DFT results

RbLaSe₂ (space group #166) / HSE06 / computed band gap: 3.00 eV